DFT results

the H-transfer step from adsorbed CH3C(C)CH2 to the Rh(111) surface, CH3C(C)CH2* → CH3C(C)CH* + H* was studied in harmonic transition-state theory on r²SCAN+rVV10//rev-vdW-DF2 (remark: the same calculation in rev-vdW-DF2 missed its lab check on barriers; the slab's lower magnetic state isn't used), where its log10 of the forward rate constant in s⁻¹ (200 °C) equals 9.4, its log10 of the forward rate constant in s⁻¹ (300 °C) equals 10.1, its log10 of the forward rate constant in s⁻¹ (400 °C) equals 10.6 and its log10 of the backward rate constant in s⁻¹ (300 °C, per site at unit coverages) equals 7.8.
Zr(OH)2⁻ formation through loss of neutral OH in DEA to gaseous Zr(OH)3 was studied in B2GP-PLYP-D3(BJ)//ωB97X-D3(BJ) (remark: not checked against measurements), where its thermochemical threshold energy at 0 K equals 5.16 eV.
the tetragonal (P42/nmc) phase of HfO2 doped with Mg on 3.12% of cation sites, with 1.56% of the O sites vacant for charge compensation (polar-phase (111) in-plane lattice, ε_∥ = -2%, this phase in its lowest-energy epitaxial orientation, single quasirandom Hf31MgO63 supercell) was studied in r2SCAN meta-GGA (remark: not checked against measurements; the tetragonal cell is distorted, and is tetragonal only on average), where its mean optical permittivity equals 4.64.
Within PBE0-D3(BJ)//ωB97X-D3(BJ), the gas-phase reaction Si(CH3)3(N(CH3)2) + SiH(OSiH3)3 → Si(CH3)3(Si(OSiH3)3) + HN(CH3)2 (second reactant: a molecular model of a hydride; surface modeled: silica) (remark: not checked against measurements) is found to have an activation enthalpy at 298 K (from separated reactants, singlet path) of 170.8 kJ/mol.
An ordered monolayer of the aminosilane C16H21NSi (O-H* + R-SiMe2(NMe2) → O-SiMe2R* + HNMe2, R = biphenyl-4-yl) on (0001) face of α-quartz (SiO2) carrying 9.7 geminal silanol groups per square nanometre (coverage 2.44 molecules nm⁻², 2 per surface cell) was studied in rev-vdW-DF2 (remark: this kind of calculation missed its lab check; includes a rearrangement of the surface), where its monolayer thickness (from the uncoated surface's top atom to the molecules', not counting H) equals 7.2 Å.
a (001) superlattice of rutile TiO2 and HfO2 (1 and 1 cation planes in turn, stress-free, space group Cmm2, the ideal rutile cell's axes a ≤ b, single domain at 0 K and fixed strain) was studied in DFT (PBEsol) (remark: the same calculation in r2SCAN+rVV10 missed its lab check; the cell is polar, so this may be a frozen ferroelectric's response; its symmetry isn't settled; undoped rutile TiO2 comes out much too soft), where its mean static permittivity equals 34.8, its static permittivity normal to the layers equals 28.7, its static permittivity along a equals 37.9, its static permittivity along b equals 37.9 and its static permittivity along c equals 28.7.
Within transition-state theory on ωB97M-V//r²SCAN+rVV10, the reaction C3H7O* + H2 → iPrOH + H* at a full inhibitor layer of isopropanol (bound by iPrOH + OH* → C3H7O* + H2O; 3.6 per nm²) on non-crystalline Al2O3 with 7.2 surface OH groups per square nanometer (lateral cell area 1.11 nm², under 10 Pa of gas) (remark: r2SCAN+rVV10 missed its lab check on layers' densities and losses; one patch of a glass that a learned potential made; the slab has a lower form) is found to have a Arrhenius activation energy of the reaction from the adsorbed state (250 °C) of 1.83 eV, a log10 of the rate constant of the reaction from the adsorbed state in s⁻¹ (250 °C) of -5.9, a log10 of the reverse rate constant in s⁻¹ (250 °C) of 12.3, a Arrhenius activation energy of desorption of the gaseous product (250 °C) of 0.83 eV, a log10 of the rate constant of desorption of the gaseous product in s⁻¹ (250 °C) of 10.1 and a log10 of the reaction probability per collision (250 °C) of -21.6.
the reaction Ru(C2H5)(Cp)* → Ru(Cp)* + C2H5* on Ru(10-11) was studied in harmonic transition-state theory on optB88-vdW//rev-vdW-DF2 (remark: the same calculation in rev-vdW-DF2 missed its lab check on barriers; the barrier may be far too high, as the path may not begin at the reactant's lowest pose), where its log10 of the forward rate constant in s⁻¹ (200 °C) equals 5.4, its log10 of the forward rate constant in s⁻¹ (300 °C) equals 6.7, its log10 of the forward rate constant in s⁻¹ (400 °C) equals 7.7 and its log10 of the backward rate constant in s⁻¹ (300 °C, per site at unit coverages) equals 2.9.
Within DD-RSH-CAM, the point defect Na_Al in rhombohedral AlF3 (remark: this charge state isn't settled) is found to have a distance from the Na atom to its nearest neighbour, F (charge +3) of 2.07 Å, a displacement of the Na atom from the lattice site (charge +3) of 0.85 Å, a distance from the Na atom to its nearest neighbour, F (charge +2) of 1.97 Å, a displacement of the Na atom from the lattice site (charge +2) of 1.23 Å, a distance from the Na atom to its nearest neighbour, F (charge +1) of 1.96 Å and a displacement of the Na atom from the lattice site (charge +1) of 0.72 Å.
the aqueous cleavage of the In-O bond of In(OH)2(H2O)-OZn(OH)(H2O)2 (a cluster model of an oxide of In, Ga, Zn or Sn, such as IGZO or ITO) by HCl (3 further explicit waters, etchant at 1 mol/L, its parts already together, a path on which the metal first binds the new group) was studied in PBE0-D3(BJ)/SMD//B3LYP-D4 (remark: this method missed its lab check; the change with temperature is unreliable; the metal has fewer neighbors than in many solids, so may react far more easily than its film; the metal may hold too few waters; ωB97M-V's barriers on metals are below measured ones; forms with a further bridge, which can be much lower, were left out), where its log10 of the Eyring rate per bond in s⁻¹ (80 °C, 1 mol/L of preassociated etchant) equals 9.2.
Within ωB97M-V//ωB97X-D3(BJ), gaseous SnCl2(OH2) (name: aquadichlorotin) is found to have a Cl 3p share of the orbital emptied by vertical ionization of 46 %, a Sn 5s share of the orbital emptied by vertical ionization of 31 %, a Sn 5p share of the orbital emptied by vertical ionization of 20 % and a root-mean-square radius of the orbital emptied by vertical ionization of 2.1 Å.
A Zn atom (neighbours O at 1.88, 1.99 and 2.05 Å; H at 1.66 Å; nearest metal In at 3.01 Å; 1.66 Å from the defect) at an O vacancy holding one H (charge +1; as H on metal; the missing O was bonded to 3 In and 1 Zn; nearest metals Zn at 1.8 Å, In at 2.1 Å, In at 2.4 Å, In at 2.5 Å and Ga at 3.6 Å) in InGaZnO4 with an amorphous structure was studied in LAK on r²SCAN geometries (remark: such values missed their lab check; a learned potential made the glass), where its quadrupole coupling C_Q of ⁶⁷Zn equals -20.9 MHz and its field-gradient asymmetry η equals 0.77.
Within B3LYP-D4/C-PCM with no outer waters, the monocation [Pd(NO3)(H2O)3]⁺ in water solution (square planar, singlet, ligand bound by 1 O; ligand, in any protonation state: nitrate) is found to have a highest harmonic wavenumber of 3764 cm-1.
an isolated pair of neutral Be and Cu atoms (lowest electronic state found, classical scattering by the repulsive part of the potential, Cu striking Be at rest, by laboratory energy) was studied in scalar-relativistic r²SCAN (remark: not checked against measurements), where its nuclear stopping cross section (at 805 eV) equals 295 eV Å², its nuclear stopping cross section (at 2415 eV) equals 480 eV Å², its nuclear stopping cross section (at 8051 eV) equals 673 eV Å² and its nuclear stopping cross section (at 24153 eV) equals 802 eV Å².
Within r²SCAN+rVV10, the reaction Si-Si + NH3 → Si-NH2 + H-Si of one molecule with one Si-Si bond in hydrogenated amorphous Si network (H12Si108) in which 10% of the atoms are H (at one 2.36 Å bond picked as typical, with the attacked Si bonded to 4 Si, and the leaving Si to 4 Si at angles of 88°, 102° and 111° to the bond, at the transition state) (remark: a learned potential made the glass; other bonds change too; a higher saddle may lie on the way) is found to have a Bader charge of the attacked Si of 0.08 e, a Bader charge of the leaving Si of 0.08 e, a Bader charge of the molecule's N of -1.47 e and a Bader charge of the transferred H of -0.33 e.
gaseous Ru(iPr-amd)2 (iPr-amd: N,N'-diisopropylacetamidinato) was studied in PBE0-D3(BJ), where its dipole moment equals 0.11 D, its HOMO energy equals -4.79 eV, its computed HOMO-LUMO gap equals 3.63 eV, its zero-point energy equals 1286.3 kJ/mol, its standard entropy at 298 K equals 741 J/(mol K) and its harmonic wavenumber of the strongest infrared band equals 1569 cm-1.
The point defect B_i in diamond cubic Si (Fd-3m, no. 227) (total magnetic moment 0 μB for q = +1 and 1 μB for q = 0) was studied in HISS + one-dimensional multiphonon theory with HSE06 coupling (remark: one charge is never the lowest (negative U); the carrier changes its orbital on the way; from an extrapolated curve; other routes probably dominate; such values missed their lab check badly, and real capture can be far faster), where its direct multiphonon capture cross-section at 300 K (electron capture at charge +1) equals 2.2e-15 cm².
Within rev-vdW-DF2//r²SCAN+rVV10, NH3 on clean GaP(110) (molecularly adsorbed at 0.80 per nm²) (remark: the same calculation in r2SCAN+rVV10 missed its lab check) is found to have an adsorption energy (negative if bound) of -1.29 eV.
Within HSE06 hybrid DFT, an O vacancy in a stack of amorphous Al2O3 between W(110) electrodes with 6.2 more O per nm² (9.5 Å from the electrode's outer plane at interface 2, in the amorphous Al2O3, at a site bonded to 3 Al, 8.8×10¹³ per cm²) (remark: one site in one model; not checked against measurements) is found to have a formation energy at the electrode's Fermi level (against O2 molecules) of 5.84 eV, a scavenging energy to move this site's O into the electrode (negative if favourable) (between the electrode's inner atoms) of 6.60 eV and an energy to move this site's O to the nearer interface (negative if favourable) of 1.95 eV.
Within r²SCAN on HSE06 geometries, the point defect Cu_Zr in monoclinic ZrO2 (charge +2, spin 3/2, about C1 symmetry, nucleus: Cu with 4 O at 1.80 to 1.84 Å, part of the defect, 1.84 Å from the atom with the most spin) (remark: not checked against measurements; a lower, rearranged state exists; the ground state is unsure) is found to have a quadrupole coupling eQVzz/h of ⁶³Cu of 75.1 MHz.
the MoOCl adsorbate on a Mo/Si-terminated (110) slab of tetragonal MoSi2 was studied in r²SCAN+rVV10//rev-vdW-DF2 (remark: the same calculation in rev-vdW-DF2 missed its lab check), where its adsorption energy (negative if bound) equals -5.36 eV and its formation energy (against Mo(s), HCl(g), H2O(g) and H2(g)) equals -2.09 eV.
the unimolecular decomposition of the free MoF3Cl3 cation to Cl + MoF3Cl2⁺ was studied in ωB97M-V//ωB97X-D3(BJ) (remark: not checked against measurements), where its dissociation energy at 0 K equals 0.44 eV.
Within r²SCAN+rVV10//PBE0-D3(BJ), the gas-phase reaction Ru(CH3)Cp(CO)2 → Ru(CH3)Cp(CO) + CO (remark: the same calculation in ωB97M-V missed its lab check) is found to have a reaction enthalpy at 298 K of 235.7 kJ/mol.
one Ga-for-Si substitution 1.9 Å deep in NbSi2(10-12) with Si termination was studied in rev-vdW-DF2 (remark: this method missed its lab check on pure metals), where its substitution energy (Ga taken from gaseous GaH3 minus 3/2 H2, Si returned to solid Si) equals -0.76 eV and its segregation energy (from the like site 4.1 Å deep, negative if this site is favored) equals 0.20 eV.
One impact of a neutral 25 eV Ar atom on adsorbate-free Cu(111) (normal incidence, aimed 0.1 Å from the topmost Cu atom, impact parameters 0.10 Å to top-layer Cu and 1.36 Å to Cu lying 2.1 Å below the top, slab temperature 0 K, depth measured from the topmost host atom (negative above it)) was studied in r²SCAN molecular dynamics (remark: one trajectory, not a mean), where its depth of the projectile (at 46.7 fs) equals -1.67 Å, its depth of the projectile (at 62.3 fs) equals -2.24 Å, its depth of the projectile (at 78.6 fs) equals -2.87 Å and its depth of the projectile (at 94.9 fs) equals -3.50 Å.
the H3PO4-promoted hydrolytic cleavage of the Si(NH2)2-NH bond (Si–N) in cyclic Si(NH2)2NH(SiH2NH)2 (a cluster model for silicon nitride) in water (3 additional explicit H₂O, etchant at 1 mol L⁻¹, associative reaction path) was studied in ωB97M-V/SMD//B3LYP-D4 (remark: this method missed its lab check; another path, with a much lower barrier, may be taken instead; ωB97M-V's Si-N barriers are far below those from measured etch rates), where its Gibbs energy barrier at 25 °C (largest rise from the reactants or any minimum reached first) equals 42.6 kJ/mol, its log10 of the Eyring rate per bond in s⁻¹ (25 °C, 1 mol/L of etchant) equals 5.3 and its log10 of the second-order Eyring rate constant per bond in L mol⁻¹ s⁻¹ (25 °C, dilute limit) equals 8.3.
Within r²SCAN on r²SCAN+rVV10 geometries, an N atom (in N2; bonded to N) of reacted N2O (split into N2 (on Ti) and O (on Ti)) on clean TiN(100) surface (coverage 0.86 × 10¹⁴ cm⁻²) (remark: other products may be lower) is found to have a Bader charge of N (ground state) of 0.24 e, a Bader charge of N (with the core hole, counting its charge) of -0.66 e and an adsorbate's gain of Bader electrons with the core hole (which overstates the charge transfer) of 1.09.
Within HSE06 hybrid DFT, the point defect Ta_C in 4H-SiC (Wyckoff site 2a, coordination number 4 with Si ligands, mean distance 1.89 Å, each chemical potential equal to the energy per atom of the pure element) (remark: a hybrid suits this metal reservoir poorly; not checked against measurements) is found to have a formation energy with Fermi level in mid gap of 8.63 eV, a most stable charge with Fermi level in mid gap of 1 e, a formation energy with Fermi level at valence band top (charge +3) of 5.38 eV, a formation energy with Fermi level at valence band top (charge +2) of 5.78 eV, a formation energy with Fermi level at valence band top (charge +1) of 7.06 eV and a formation energy with Fermi level at valence band top (charge 0) of 9.49 eV.
the transition state in the aqueous cleavage of the In-O bond of In(OH)2(H2O)-OZn(OH)(H2O)2 (a cluster model of an oxide of In, Ga, Zn or Sn, such as IGZO or ITO) by water (3 further explicit waters, in pure water, hydrolysis; at this point: In-O breaks) was studied in ωB97M-V/SMD//B3LYP-D4, where its In-O Wiberg bond order (bond to the leaving group) equals 0.10, its intrinsic atomic orbital charge on the central In equals 1.57 e and its intrinsic atomic orbital charge on the leaving O equals -1.06 e.
The 14 non-hydroxyl O atoms (those within 4 Å of the defect) at interstitial H (charge +1; as a hydroxyl; nearest metals Zn at 2.3 Å, Ga at 2.4 Å, Ga at 2.7 Å, Zn at 2.8 Å and Zn at 3.2 Å) in amorphous multicomponent oxide with In, Ga and Zn cations in a mole ratio of 1:1:4 was studied in r2SCAN meta-GGA (remark: not checked against measurements; a learned potential made the glass; includes a lasting rearrangement of the glass; without the cell's charged background, about 0.2 eV higher per unit of positive charge), where its mean initial-state O 1s binding-energy shift (relative to the same atoms without the defect) equals 0.05 eV.
CH(ads) → C(ads) + H(ads) on IrAl(110) with Al/Ir termination was studied in optB88-vdW//rev-vdW-DF2 (remark: the same calculation in rev-vdW-DF2 missed its lab check; the surface itself rearranges), where its activation barrier from the adsorbed reactant equals 1.23 eV.
Within one-shot HSE06 on r²SCAN+rVV10 orbitals and geometries, a slab model of the orthorhombic Pca21 HfO2 (111) surface (free-standing, 4 cation layers) (polar direction c, 45 Å² surface cell with 1 F⁻ attached to the positive face and 1 O exchanged for F on the negative face) (remark: not checked against measurements) is found to have a surface energy (mean of both faces, relative to the crystal and free HF and H2O at 0 K) of 0.8 J/m2, an energy relative to the bulk monoclinic (P21/c) phase and free HF and H2O at 0 K of 347.4 meV per cation, an energy of the crystal that it was cut from relative to the bulk monoclinic (P21/c) phase of 71.9 meV per cation, an energy change from the bare film (per pair of charges put on the faces, taking up HF and giving off H2O, negative if favorable) of -3.019 eV and a change in ionisation energy from the bare film (from the bulk band edge, mean of both faces) of 0.23 eV.